Computed values

| crystal | space group | case | theory | remark | mean absolute local magnetic moment [μ_B] | maximum absolute atomic magnetic moment [μ_B] |
|---|---|---|---|---|---|---|
| Ni3Al | Pm-3m | antisite disorder, long-range order parameter 0.00, where 1 is ordered and 0 random, begun with parallel moments | PBEsol | any ferromagnetism of this host is weak, and may not be real | 0.03 | 0.42 |